Computed values

formula, symmetry, case, method, remark, result
sodium gold iodide (Na4AuI5), "R-3m, no. 166", -, r²SCAN, -, effective mass of electrons 0.74 mₑ
chromium aluminum nitride (Cr3AlN2), "P6_3/mmc, no. 194", -, r²SCAN, -, magnetization M 1.21 Bohr magnetons per atom
ScBN2, "P3m1, no. 156", -, MGGAC, -, mh* (harmonic average over directions) 1.058 mₑ
copper zirconium tin selenide (Cu4ZrSnSe6), "Cm, no. 8", -, MACE-MPA-0 (machine-learned potential), -, cell volume per atom 23.9 Å³ per atom
Co-Ni-Ag compound Co2NiAg, "P2_1/m, no. 11", -, EAM (force field), -, bulk modulus B 143 GPa
silver manganese vanadium sulfide (Ag3Mn3VS8), "R-3m, no. 166", (0001) plane strained biaxially by -0.75%, PBEsol, -, magnetization M 0.75 Bohr magnetons per atom
Y-Ir-Zn compound YIr2Zn3, "P6/mmm, no. 191", -, PBEsol, -, cell volume per atom 16.4 Å³ per atom
Nb-Sn compound NbSn2, "P6_422, no. 181", -, HSE06, -, N(E) within ~0.2 eV of EF 0.434 states/eV per atom
1T-WS2, "P-3m1, no. 164", -, LDA, doubtful: it includes the strain energy of another functional's geometry, E − E_2H 302.5 meV per atom
PbSiCl6, "Fm-3m, no. 225", -, r²SCAN, -, cell volume per atom 32.7 Å³ per atom
infinite-layer CuSrO2, -, "+1.5% strain along [001], no Poisson relaxation", r²SCAN, -, "N(E) within ~0.2 eV of EF 0.173 states/eV per atom; mean carrier speed at the Fermi energy 6.934 10⁵ m/s; strain energy per atom 1.608 meV per atom; uniaxial stress (+ tensile, − compressive) 2.602 GPa"
Ta2VO6, P42/mnm, +2% biaxial strain in the (100) plane, r2SCAN+SOC, not the ground state, largest single-site spin moment (m_max) 2.471 Bohr magnetons; maximum absolute m_orb over all atomic sites 0.040 Bohr magnetons